{"compound": "RhNi2La8", "space_group": "C2/m, #12", "method": "r²SCAN", "NN La–Rh separation [Å]": 2.76, "NN La–Ni separation [Å]": 2.88}
{"compound": "AcI2F", "space_group": "R3m, #160", "method": "r2SCAN+rVV10", "NN Ac–F separation [Å]": 2.55, "NN Ac–I separation [Å]": 3.41}
{"compound": "Rb2AsCl5", "space_group": "I4mm, #107", "method": "r2SCAN+rVV10", "NN As–Cl separation [Å]": 2.19, "NN Rb–Cl separation [Å]": 3.41}
{"compound": "CoTi2B2", "space_group": "P4/mbm, #127", "method": "r²SCAN", "distance between nearest boron atoms [Å]": 1.76, "NN Co–B separation [Å]": 2.33, "NN Ti–B separation [Å]": 2.33}
{"compound": "PuMn2Ba3O9", "space_group": "P-3m1, #164", "method": "r2SCAN+U", "NN Mn–O separation [Å]": 1.95, "NN Pu–O separation [Å]": 2.16, "NN Ba–O separation [Å]": 2.76}
{"compound": "ZnAgCu", "space_group": "C2/m, #12", "method": "r²SCAN", "NN Cu–Zn separation [Å]": 2.57, "NN Cu–Ag separation [Å]": 2.68}
{"compound": "pyrochlore Hf2Pm2O7", "method": "r²SCAN", "NN Hf–O separation [Å]": 2.08, "NN Pm–O separation [Å]": 2.30}
{"compound": "CuNiCoHf", "space_group": "Pmmm, #47", "method": "r²SCAN", "NN Hf–Co separation [Å]": 2.56, "NN Ni–Cu separation [Å]": 2.56}